First-principles data

Task: estimate the r2SCAN+rVV10 result for rhombohedral Sr3Ge2O3Te3 in #160.
Answer: ΔH_f -1.94 eV per atom

Task: estimate the r2SCAN meta-GGA result for monoclinic LiBiF4 in #14.
Answer: ΔH_f -2.67 eV per atom